Calculated properties

According to ωB97X-D3(BJ), gaseous SOF3⁻ (singlet, anion of: trifluorooxosulfur) has a Hirshfeld charge on the S atom of 0.32 e, a Hirshfeld charge on the O atom of -0.39 e, a least positive Hirshfeld charge on one F atom of -0.37 e and a most positive Hirshfeld charge on one F atom of -0.18 e.
According to ωB97X-D3(BJ), gaseous SF2Br⁺ (singlet, cation of: bromodifluorosulfur) has a Hirshfeld charge on the S atom of 0.63 e, a Hirshfeld charge on each F atom of 0.03 e and a Hirshfeld charge on the Br atom of 0.30 e.
At the ωB97X-D3(BJ) level, gaseous SO(OH) (name: hydroxooxosulfur) shows a Hirshfeld charge on the S atom of 0.32 e, a Hirshfeld charge on the lone O on the central S of -0.29 e, a Hirshfeld charge on the hydroxo ligand of -0.03 e, a Hirshfeld spin population on the S atom of 0.58, a Hirshfeld spin population on the lone O on the central S of 0.32 and a Hirshfeld spin population on the hydroxo ligand of 0.10.
At the ωB97X-D3(BJ) level, gaseous SH(NMe2)⁺ (doublet, cation of: (dimethylamido)hydridosulfur) shows a Hirshfeld charge on the S atom of 0.34 e, a Hirshfeld charge on the lone H on the central S of 0.13 e, a Hirshfeld charge on the dimethylamido ligand of 0.53 e, a Hirshfeld spin population on the S atom of 0.40, a Hirshfeld spin population on the lone H on the central S of 0.01 and a Hirshfeld spin population on the dimethylamido ligand of 0.58.
At the ωB97X-D3(BJ) level, gaseous SO3⁻ (doublet, anion of: sulfur trioxide) shows a Hirshfeld charge on the S atom of 0.29 e, a Hirshfeld charge on each O atom of -0.43 e, a Hirshfeld spin population on the S atom of 0.46 and a Hirshfeld spin population on each O atom of 0.18.
At the ωB97X-D3(BJ) level, gaseous SF4Br⁺ (singlet, in loosely held pieces, cation of: bromotetrafluorosulfur) shows a Hirshfeld charge on the S atom of 0.75 e, a least positive Hirshfeld charge on one F atom of -0.13 e, a most positive Hirshfeld charge on one F atom of 0.04 e and a Hirshfeld charge on the Br atom of 0.26 e.
According to ωB97X-D3(BJ), gaseous SO2I2⁺ (doublet, in loosely held pieces, cation of: diiododioxosulfur) has a Hirshfeld charge on the S atom of 0.58 e, a least positive Hirshfeld charge on one O atom of -0.23 e, a most positive Hirshfeld charge on one O atom of -0.20 e, a least positive Hirshfeld charge on one I atom of 0.42 e, a most positive Hirshfeld charge on one I atom of 0.43 e and a Hirshfeld spin population on the S atom of 0.00.